DFT (PBEsol) gives 211 MAX phase Nb2AlC (pressure: 6 GPa) an atomic volume of 13.9 Å^3/atom.

LDA (VWN) predicts that GaAl2P2As (#119) has a calculated minimum direct energy gap of 1.571 eV.

DFT (PBE) gives AlBNP (P3m1) (-1.5% uniaxial strain along [1-100]) a lowest zone-center optical phonon frequency (negative if imaginary) of 183.8 cm^-1.

DFT (PBEsol) gives ordered In0.5Al0.5N (#166) (shear strain of +2.25% between the [1-100] and [0001] directions) (remark: doubtful) an effective mass of electrons of 0.32 mₑ.